{"compound": "bare monoclinic HfO2(001)", "system": "Si atom (bonded to 3 Cl and Si, and to 2 O of the surface) of intact adsorbed Si2Cl6, coverage 0.95 per nm²", "method": "HSE06 ΔSCF on r²SCAN+rVV10 geometries", "remark": "not checked against measurements; the surface is metastable, as it has a lower form; at best metastable, as a reacted form is lower", "Si 2p3/2 binding energy shift relative to Si bonded to 3 Cl and Si in gas-phase Si2Cl6 [eV]": -1.44}